First-principles data

According to DFT-HSE06, AgPdCl2F4 in P-1 has a calculated E_gap of 0.61 eV.